At the rSCAN level, a substitutional Sb impurity at the Si site (SbSi) (site 5 of 5) in Si$_{4}$C in I$\bar{4}$m2 (12.5% Sb doping) shows an electronic DOS in a window of about ±0.4 eV centered on the Fermi energy of 0.186 states/eV per atom. At the r²SCAN level, a substitutional Hf impurity at the Y site (HfY) in YRu$_{2}$Si$_{2}$ in I4/mmm (substitution level 1/5) shows an electronic DOS in a window of about ±0.4 eV centered on the Fermi energy of 0.422 states/eV per atom.